Computed values

At the vdW-DF2 level, As substituting for Sb in SrCdSbBr in R-3m (1 in 8) (remark: doubtful: it includes the strain energy of another functional's geometry) shows a substitutional energy of -0.2 eV. According to RS-DDH, a neutral Se vacancy in MnBi2Se4 in I41/amd (28-atom cell) has a M_tot per cell of 0.000 Bohr magnetons and a maximum site-projected spin moment of 4.443 Bohr magnetons. According to r²SCAN, a neutral Nb vacancy (site 3 of 4) in TaNb3P4 in P1 (32-atom cell, from the pure elements) has a ΔEf of 4.8 eV. According to r2SCAN+SOC, Pt5GaBi in P4/mmm, #123 has a density of states within about 0.4 eV of the Fermi energy of 0.411 states/eV per atom. According to GAM, a Ca2CdAs2(1 0 0) slab in Cmc21, #36 (8.6 Å slab) (remark: doubtful: it includes the strain energy of another functional's geometry) has a surface energy γ of 0.7 J/m². At the r²SCAN level, a Hf2NiCu3Ga2(11-20) slab in P3m1, #156 (4.1 Å slab) shows a density of states within about 0.2 eV of the Fermi energy of 0.658 states/eV per atom. At the r2SCAN+SOC level, a neutral Zr-on-In antisite (site 1 of 2) in ordered Zr3In0.75Ga0.25 in P4/mmm, #123 (32-atom supercell, referenced to the pure elements) (remark: doubtful: it includes the strain energy of another functional's geometry) shows a ΔEf of 1.8 eV. At the r²SCAN level, an AgInSe2(11-20) slab in R-3m, #166 (9.9 Å slab) shows a work function of 4.9 eV. At the HISS+SOC level, a cubic K2IrBr6(1 1 1) slab (17.6 Å slab) (remark: doubtful: it includes the strain energy of another functional's geometry) shows a surface energy γ of 0.1 J/m². According to r²SCAN, a neutral vacancy on the Ir sublattice in UIrGa5 in P4/mmm, #123 (supercell size: 28 atoms) (remark: doubtful: the cells may be in different spin or electronic states, so their differences needn't come from the stated change) has a density of states within about 0.4 eV of the Fermi energy of 0.616 states/eV per atom and a M_tot per cell of 4.851 Bohr magnetons. According to PET-OMat-S (machine-learned potential), Pd2CuAl3 in P-3m1, #164 (remark: without LO-TO splitting) has an ω_max(Γ) of 275 1/cm. According to r2SCAN+SOC, a C-for-B substitution in VW2B2 in P4/mbm, #127 (1/12 substitution) has a substitutional energy of 2.1 eV.